Simulation summary

r2SCAN meta-GGA run on AcBiTiO6 (P-31c) finished: zz component of the Ti electric-field-gradient tensor in its principal axis system = 0.17 ×10²¹ V/m², asymmetry parameter η of the Ti EFG tensor = 0.00, magnitude of e²qQ/h at the Ti site = 1.01 MHz, highest-frequency Ti NQR line = 0.217 MHz, zz component of the O electric-field-gradient tensor in its principal axis system = 7.34 ×10²¹ V/m², asymmetry parameter η of the O EFG tensor = 0.26
r²SCAN+rVV10 run on Ag2ZnSnTe3S (Cm) finished: S 3p partial density of states at the Fermi level per eV per S atom = 0.003
r2SCAN meta-GGA run on AgMo6S8 Chevrel phase (remark: metallic, and in good metals electrons carry most of the heat) finished: bulk-to-shear modulus ratio = 2.65, longitudinal elastic wave velocity (v_l) = 4.64 km/s, transverse speed of sound = 2.32 km/s, mean acoustic wave velocity = 2.61 km/s, Debye characteristic temperature = 295 K, κ_ph,min = 0.74 W/mK
r2SCAN meta-GGA run on LiBaMnS3 (P21/m) finished: ΔH_f = -1.57 eV/atom